[GGA-PBEsol] CoPt (space group Pm-3m), on the lattice of CoFe (remark: doubtful): mean Fermi speed = 2.750 10⁵ m/s
[SevenNet-l3i5 (machine-learned potential)] Cr1 N2 Ti1 (space group Pmm2): lowest Γ-point phonon frequency excluding acoustic modes (imaginary reported as negative) = 165.3 cm^-1
[r²SCAN] Cd1 Mn1 Sb2 (space group P4/nmm): maximum atom-resolved spin moment = 3.812 μB
[MACE-MPA-0 (machine-learned potential)] ordered Sn0.75Si0.25Se2 (space group Immm): lowest Γ-point phonon frequency excluding acoustic modes (imaginary reported as negative) = -120.0 cm^-1
[GGA-PBEsol] CO2 (space group C2), -4.5% biaxial strain in the (001) plane, other dimensions held: mean nearest-neighbour (NN) spacing = 1.368 angstrom, shortest bond length from C to its first coordination sphere = 1.353 angstrom, longest C bond length in the first coordination shell = 1.411 angstrom
[r²SCAN] Ti2PtPdSi4 (space group Pm), at 2.5 GPa: cell length a = 4.705 angstrom, unit-cell parameter b = 3.752 angstrom, lattice parameter c = 6.568 angstrom, theoretical density = 7.298 g/cm³, mean nearest-neighbour (NN) spacing = 2.424 angstrom, shortest bond length from Pd to its first coordination sphere = 2.415 angstrom
[r²SCAN] Fe4As (space group Pm-3m) (remark: doubtful: the cell is unstable against strain in DFT): single-crystal elastic constant C11 = 177.1 GPa, single-crystal elastic constant C12 = 79.32 GPa, single-crystal elastic constant C44 = -88.56 GPa
[GFN1-xTB (tight binding)] C6 Si5 Sn1 (space group Cm): V/N = 11.5 Å^3/atom
[GGA-PBE] Gd1 O1 P1 Zn1 (space group R-3m): calculated band gap = 0.54 eV
[GGA-PBE] spinel copper(II) gallate (space group Fd-3m): E_f = -1.39 eV atom⁻¹; vs expt.: formation enthalpy -1228 kJ/mol (298 K)
[DFT-LDA] Ag6 As1 O8 Sb1 (space group P23) (remark: doubtful: it includes the strain energy of another functional's geometry): E_f = -0.67 eV atom⁻¹
[PBE+D3] Ge3 N8 Pb1 Si2 (space group Pm): effective mass of electrons = 0.33 mₑ
[LAK] C1 N1 Nb1 Zr1 (space group R3m): calculated band gap = 0.00 eV
[GGA-PBE] TaSi5C6 (space group P3m1): average DOS within approximately ±0.4 eV of the Fermi level = 0.210 states/eV per atom
[HSE] C1 O4 Ti1 (space group Cmmm): calculated band gap = 1.04 eV
[r²SCAN] Pd1 Pt1 Si2 (space group Pmc21), -1% [001] uniaxial strain: longest Pd bond length in the first coordination shell = 2.930 angstrom, mean transverse normal strain = 0.303 %
[Tersoff (force field)] ordered Ge0.125Si0.875 (space group I-42m), under biaxial strain of -0.5% in the (001) plane: E(ε) − E(0) = 0.451 meV atom⁻¹, average in-plane normal stress (+ tensile, − compressive) = -0.716 GPa
[r²SCAN] TiSiO4 (space group F-43m), at 2 GPa: effective mass of electrons = 3.61 mₑ
[GGA-PBEsol] Pd1 S4 Se2 Ta2, 2D slab, isotropic in-plane strain of +1%: WF = 5.68 eV
[PBE+U] Ag5 Gd4 Ge8 Sc5 (space group Immm): maximum atom-resolved spin moment = 6.980 μB
[GGA-PBEsol] Al2 Co1 Ru1 (space group Fm-3m): V/N = 12.3 Å^3/atom
[rev-vdW-DF2] ordered Sn0.25Ge0.75S (space group Pm): directional harmonic mean hole mass ⟨1/mh*⟩⁻¹ = 0.447 mₑ
[HSE06@PBE] ordered In0.25Ga0.25Al0.5Sb (space group P-4m2): calculated band gap = 0.92 eV
[r2SCAN+D3(BJ)] ordered In0.75Ga0.25Te0.5Se0.5 (space group P3m1), +1% [1-100] uniaxial strain: V/N = 31.5 Å^3/atom